DFT results

Gd6CoPt7 (No. 148)
functional: PBE+U
formation energy: -0.97 eV per atom

W3GaC2 (No. 194)
functional: GGA-PBEsol
formation energy: 0.10 eV per atom